Calculated properties

When LiYSi (P6̄2m, #189) is calculated with r2SCAN+rVV10, the magnetic moment per atom is 0.00 μB per atom. When Ti₅Ge₃ (P6₃/mcm, #193) is calculated with r²SCAN, the magnetic moment per atom is 0.00 μB per atom. When CaIr₂Ge₂ (I4/mmm, #139) is calculated with r2SCAN+rVV10, the magnetic moment per atom is 0.00 μB per atom. When Nb3WB4 (Amm2) is calculated with r²SCAN, the magnetic moment per atom is 0.00 μB per atom. When K₃LuI₆ (R3, #146) is calculated with r2SCAN+rVV10, the magnetic moment per atom is 0.00 μB per atom. When Ac₂RuSiAs (P4/nmm, #129) is calculated with r²SCAN, the magnetic moment per atom is 0.00 μB per atom. We ran DFT-LDA on SbO(PO₄) (C2/c, #15) and found that its magnetic moment per atom is 0.00 μB per atom. When Y3Te4F (C2/m) is calculated with r2SCAN+rVV10, the magnetic moment per atom is 0.00 μB per atom. We ran HSE on K₂HfO₃ (Pnma, #62) and found that its magnetic moment per atom is 0.00 μB per atom. When MgGeBr₄ (R3̄m, #166) is calculated with rev-vdW-DF2, the magnetic moment per atom is 0.00 μB per atom. We ran r2SCAN+rVV10 on CuAlGeSe₄ (I4̄, #82) and found that its magnetic moment per atom is 0.00 μB per atom. We ran r2SCAN+rVV10 on BaSrZnCl₆ (P2₁, #4) and found that its magnetic moment per atom is 0.00 μB per atom. We ran r2SCAN+rVV10 on La₂RuTl (P4/mmm, #123) and found that its magnetic moment per atom is 0.00 μB per atom. When Y₂NiIn (Amm2, #38) is calculated with r²SCAN, the magnetic moment per atom is 0.00 μB per atom. We ran r²SCAN on Lu₂CuAgPb₂ (P3m1, #156) and found that its magnetic moment per atom is 0.00 μB per atom. When Sn₈IF₃₁ (P4mm, #99) is calculated with optB86b-vdW, the magnetic moment per atom is 0.00 μB per atom.